Simulation summary

We ran r2SCAN+rVV10 on the reaction O-AlMe(OiPr)* + NH2 → O-Al(OiPr)(CH2)* + NH3 (hydrogen abstraction by a radical; following O-H* + AlMe2(OiPr) → O-AlMe(OiPr)* + CH4; the grafted Al is bonded to one O and one OH of the surface) on (101) face of α-cristobalite (SiO2) bearing 4.9 single silanols (≡Si–OH) per square nanometre (1.63 nm² cell) (remark: not checked against measurements; a higher saddle may lie on the way; a lower path may exist; depends by tenths of an eV on whether the radical is hydrogen-bonded; depends on whether the radical takes a hydrogen bond) and found that its ΔE‡ relative to the adsorbed reactants is 0.95 eV.

We ran GGA-PBEsol on a single Pd adatom on the Rh(100) surface (remark: the same calculation in r2SCAN+rVV10 missed its lab check on barriers) and found that its hopping diffusion barrier E_hop along the lowest-barrier direction is 0.826 eV.

We ran HSE06 on a C interstitial in Al7BN8 (space group Cm, monoclinic) (an ordered alloy, with the pure elements as reservoirs) (remark: a lower state may be missing; not checked against measurements) and found that its ground-state defect charge for E_F − E_V = E_g/2 is 1 e and its formation energy at the VBM for charge state +1 is 1.49 eV.

When a defect pair of substitutional Ge on the La site and substitutional Al on the La site in hexagonal La2O3 (space group P-3m1, trigonal) (charge -1) is calculated with r²SCAN, the net atomic charge from Bader analysis for one O atom 0.9 Å from the center of the defect is -1.49 e, the net atomic charge from Bader analysis for one O atom 2.1 Å from the center of the defect is -1.52 e, the average partial charge from Bader analysis of 2 oxygen atoms 2.5 Å away from the defect center is -1.37 e, the average partial charge from Bader analysis of 2 oxygen atoms 2.9 Å away from the defect center is -1.53 e, the average partial charge from Bader analysis of 2 lanthanum atoms 3.2 Å away from the defect center is 2.10 e and the net atomic charge from Bader analysis for one O atom 3.5 Å from the center of the defect is -1.40 e.

When an O atom (neighbours Ga at 1.90 Å (which has 5 O), Ga at 1.91 Å (4 O), Ga at 1.92 Å (3 O); 2.62 Å from the defect) at an O vacancy holding one H (charge +1; as H on metal; the missing O was bonded to 1 In and 2 Ga; nearest metals Ga at 1.8 Å, In at 2.3 Å, Ga at 3.0 Å, Ga at 3.6 Å and Ga at 3.7 Å) in amorphous In-Ga oxide (In:Ga = 1:5) is calculated with LAK ΔSCF on r2SCAN geometries (remark: not checked against measurements; a learned potential made the glass; includes a lasting rearrangement of the glass; without the cell's charged background, about 0.2 eV higher per unit of positive charge), the E_B(O 1s) − ⟨E_B(O 1s, defect-free film)⟩ is 0.24 eV.

We ran r²SCAN on substitutional Al on the Ti site in anatase TiO2 (space group I41/amd, tetragonal) (net spin 2 μB at charge +1 and 1 μB at charge 0) (remark: the same atoms are lower as another defect; one charge would lose its carrier to a band; such values missed their lab check) and found that its effective mode energy in charge state +1, one-dimensional +1/0 configuration coordinate is 29 meV, its relaxation energy in charge state 0, from the equilibrium geometry of charge state +1 is 0.87 eV, its Huang–Rhys factor in charge state 0, starting from the geometry of charge state +1 is 17, its effective mode energy in charge state 0, one-dimensional +1/0 configuration coordinate is 43 meV and its luminescence band width at 0 K for capture of an electron by the defect with charge +1 is 0.51 eV.

When the gas-phase dissociation Sb(SMe)3⁺ → Sb(SMe)2⁺ + SMe is calculated with ωB97M-V//ωB97X-D3(BJ) (remark: not checked against measurements), the dissociation energy D_0 is 1.26 eV.

When an extra Co atom in amorphous Sc2O3 (charge +3, Fermi level at mid-gap, mean over cells' lowest sites) is calculated with PBEsol on r2SCAN geometries (remark: not checked against measurements; a learned potential made the glass), the solution energy relative to bulk Co is 1.98 eV and the solution energy referenced to the isolated Co atom is -3.84 eV.

We ran r²SCAN on an O atom (bonded to 1 In and 3 Zn; 3.19 Å from the defect) at interstitial H (charge -1; as a hydroxyl; nearest metals In at 2.4 Å, In at 2.6 Å, Zn at 2.7 Å, Zn at 2.7 Å and In at 2.8 Å) in amorphous indium zinc oxide with an atomic In:Zn ratio of 2:1 (remark: such values missed their lab check; a learned potential made the glass; it may ionize in a larger cell; metals trap two of the electrons, and in HSE06 such forms are almost never as stable as charge +1) and found that its nuclear quadrupole coupling constant C_Q of ¹⁷O is 1.40 MHz and its η (EFG) is 0.81.

When the intermediate in the aqueous cleavage of the Ge-Ge bond of Ge(GeH3)(OH)2-GeH3 (a cluster model of germanium) by water (6 further explicit waters, in pure water, direct path with no adduct; at this point: with the bond broken and a new group on the center) is calculated with ωB97M-V/SMD//B3LYP-D4, the partial charge on the central Ge from IAO population analysis is 1.33 e and the IAO charge q(Ge) of the leaving atom is -0.39 e.

When a silicon dangling bond back-bonded to three N atoms with an H atom added, near the interface of Si3N4 on GaN(1-100) (4.5 Å into the amorphous Si3N4 from interface 1) is calculated with HISS (remark: one site in one model; a lower structure may be missing; not checked against measurements), the binding energy of H relative to a free H atom (positive if bound), charge state +1 before and after binding is 1.50 eV, the binding energy of H relative to a free H atom (positive if bound), charge state 0 before and after binding is 3.93 eV, the E_bind(H) (relative to the isolated atom, ε_F at the VBM of GaN, positive if exothermic) is 2.70 eV, the binding energy with respect to free atomic hydrogen for a mid-gap Fermi level in GaN (positive means favourable) is 2.36 eV and the BE w.r.t. free H atom (positive = bound, E_F at GaN CB edge) is 3.65 eV.

We ran TASK on interstitial oxygen near the interface between amorphous HfO2 and the underlying amorphous SiO2 (1.0 Å into the amorphous HfO2 from interface 2, bonded to 2 Hf + 1 O at charge +2, bonded to 2 Hf + 1 Si at charge -2) (remark: one site in one model; the defect moves or rebonds away from this site; not converged with the cell's size; the same calculation in HSE06 missed its lab check) and found that its effective U for charge state -1 is -0.53 eV.

We ran PBEsol on r2SCAN+rVV10 geometries on a freestanding ZrO2 membrane with (101) faces and 6 cation layers, derived from the tetragonal P42/nmc polymorph (indexed on a 3.6 × 3.6 × 5.2 Å cell, bare, doped with 1 Ca for Zr and 1 O vacancy per 45 Å² cell, dopants in the middle layers) (remark: not checked against measurements; the doped film is only metastable; includes a rearrangement of a face) and found that its solution energy per calcium atom from rock-salt CaO, releasing monoclinic ZrO2 is 0.083 eV per Ca and its absolute difference in vacuum-level step between the doped and undoped films is 0.26 eV.

We ran transition-state theory on r2SCAN+rVV10 on the reaction Si-O + NH3 → Si-NH2 + H-O of one molecule with one Si-O bond in amorphous La2Si2O7 (at one 1.62 Å bond picked for a low transition state, with the attacked Si bonded to 4 O, and the leaving O to 1 Si and 2 La at angles of 85° and 125° to the bond) (remark: not checked against measurements; a learned potential made the glass; other bonds change too; may be several orders of magnitude too high; the search is unsure in glasses with a metal; the highest of 3 saddles; a higher saddle may lie on the way; no tunnelling or back reaction) and found that its log10 per-bond rate (s⁻¹, equilibrated with 1 bar of gas, 25 °C) is -12.5.

When an N atom (bonded to 2 C and Ta; N-C 1.45 to 1.46 Å, N-Ta 2.05 Å) of intact adsorbed Ta(NMe2)5 on clean NiSi(010) surface (indexed in Pnma with b as the shortest axis) (coverage 0.44 per nm²) is calculated with PBEsol ΔSCF on r2SCAN+rVV10 geometries (remark: its lab check passed, but had no case like this; the thin slab distorts; the surface is metastable, as it has a lower form; at best metastable, as a reacted form is lower; a charge-transfer final state, so the main line may lie higher), the N 1s binding energy (referenced to the Fermi level, calibrated to one measured line) is 398.96 eV.

We ran HSE06 on In on P's site near the interface of Al2O3 on In-terminated InP(001) (1.1 Å into the InP from interface 2, the lower cation-terminated (001) face of InP against Al2O3, at a site bonded to 4 In, Fermi level at the VBM of InP, against tetragonal In and black P) (remark: one site in one model; includes a wider rearrangement of the stack; a hybrid's energy for a metal is a doubtful reference; not checked against measurements) and found that its formation energy of the +4 charge state is -0.37 eV, its formation energy of the +3 charge state is -0.25 eV, its formation energy of the +2 charge state is -0.15 eV, its formation energy of the +1 charge state is 0.88 eV, its formation energy of the 0 charge state is 1.68 eV and its formation energy of the -2 charge state is 4.55 eV.